{"formula": "SnGeO4", "sg": "Cmmm", "xc": "r2SCAN+rVV10", "volume [Å³ per atom]": 10.7}
{"formula": "AlGaN2 (aluminum gallium nitride)", "sg": "P-4m2", "case": "(1 0 0)-oriented surface, 14.1 Å film", "xc": "PBE", "electron affinity [eV]": 3.49}
{"formula": "VWC (vanadium tungsten carbide)", "sg": "Pmn21", "xc": "PBE", "density of states within about 0.2 eV of the Fermi level [states/eV per atom]": 0.537}
{"formula": "V2Ti4ZrHfSi8", "sg": "Cmmm", "xc": "MS2", "theoretical band gap [eV]": 0.00}
{"formula": "WMoS4 (tungsten molybdenum sulfide)", "sg": "Cm", "case": "2D sheet, 1 layer", "xc": "r2SCAN+rVV10", "electron affinity [eV]": 4.10}
{"formula": "D019 MoCo3", "sg": "P63/mmc", "case": "(10-10) surface, 13.3 Å film", "xc": "EAM (force field)", "surface energy [J/m²]": 1.79}
{"formula": "PtNiTe2 (platinum nickel telluride)", "sg": "R3m", "case": "(11-20)-oriented surface, 3.9 Å film", "xc": "PBEsol", "theoretical band gap [eV]": 0.22}
{"formula": "SnCuO2", "sg": "P4mm", "case": "Sb substituting for Cu, 1 in 8", "xc": "r2SCAN", "remark": "doubtful: it includes the strain energy of another functional's geometry", "substitution energy [eV]": -1.97}